First-principles data

Sc4P2SbAsO16 (Immm); CAM-B3LYP; calculated smallest direct gap 5.961 eV; median energy of the optical transitions 14.45 eV